{"formula": "InGeP", "sg": "P63mc", "xc": "r²SCAN", "formation energy [eV per atom]": 0.08}